Calculated properties

the gas-phase dissociative electron attachment e⁻ + Ru(N2) → Ru⁻ + N2 / ωB97M-V//ωB97X-D3(BJ) (remark: not checked against measurements; an atom's spin-orbit lowering may be too small) / thermochemical threshold energy at 0 K: -0.37 eV
electron-impact fragmentation of ReH2 gas into the cation ReH⁺ and the atomic anion H⁻ / r²SCAN-D4//ωB97X-D3(BJ) (remark: not checked against measurements; a ground state's spin is unsure) / thermochemical threshold energy at 0 K: 9.37 eV